Simulation summary

Ti4V2CN (space group P-3m1) by DFT-LDA -> density of states within about 0.2 eV of the Fermi level 1.167 states/eV per atom